Q: What does r2SCAN+rVV10 give for a surface Si atom (bonded to 3 N, and to Cl of the adsorbate; 0.3 Å below the adsorbate-free surface's top heavy atom) beside reacted SiCl4 (split into Cl3Si (on N and Si) and Cl (on Si)) on bare (0001) face of beta-Si₃N₄ (at a coverage of 0.67/nm²) (remark: the surface is metastable, as it has a lower form; other products may be lower)?
A: The shortest bond length Si-N is 1.61 Å, the longest bond length Si-N is 1.77 Å and the bond length Si-Cl (to the adsorbate) is 2.31 Å.